DFT results

According to DFT (r2SCAN), Al solute atom at the Σ9 (114) symmetric tilt grain boundary about the [1-10] axis in body-centred cubic Mo (1 solute atom per 0.84 nm²) (remark: not checked against measurements) has a free-surface segregation energy from a substitutional site in bulk Mo (negative if bound) (solute at its most stable site on either fracture surface) of -1.23 eV.
According to DFT (r2SCAN), Sn segregated to the coincidence interface between Mo(110) and TiN(001) (Γ = 1/0.84 atoms/nm², 12:10 interface supercell, twisted by 26.2°, TiN lattice strained -1.9% and -4.1%) (remark: not checked against measurements; an idealized interface, with no sites tried inside the TiN; the fracture surfaces are metastable) has a free-surface segregation energy from a substitutional site in bulk Mo (negative if bound) (solute on the Mo fracture surface) of -2.77 eV.
According to DFT (r2SCAN), Ta at the coincidence interface of Mo(110) with Ta-terminated WC-type TaN(0001) (one solute atom per 1.05 nm², matched at 15:14 surface cells, rotated by 0.4°, TaN strained by 1.4% and -0.7%) (remark: not checked against measurements; an idealized interface, with no sites tried inside the TaN; the host has moments that may be an artifact) has a free-surface segregation energy from a substitutional site in bulk Mo (negative if bound) (solute on the TaN fracture surface) of 1.62 eV.